Computed values

Within r2SCAN and HSE06, Mn<sub>2</sub>Na<sub>2</sub>S<sub>3</sub> (No. 15) is found to have an ε<sub>s</sub> of 8.0.
orthorhombic TiCaO<sub>3</sub> was studied in r2SCAN, where its electron-phonon contribution to the band gap temperature coefficient at 300 K (fixed lattice) equals -0.08 meV/K, its band gap ZPR at fixed lattice parameters equals -400 meV and its fixed-lattice el-ph ΔE<sub>g</sub>(300 K) including ZPR equals -385 meV.
Within r2SCAN, Ca<sub>3</sub>SiO<sub>5</sub> (No. 186) is found to have a Ca root mean square displacement (1D RMSD) at 298 K of 0.080 Å, a Si root mean square displacement (1D RMSD) at 298 K of 0.067 Å and an O root mean square displacement (1D RMSD) at 298 K of 0.092 Å.
Sr2NiTeO6 (I4/m) was studied in r2SCAN+U, where its Sr phonon band center equals 134 cm-1, its Ni phonon band center equals 213 cm-1, its Te phonon band center equals 269 cm-1 and its O phonon band center equals 412 cm-1.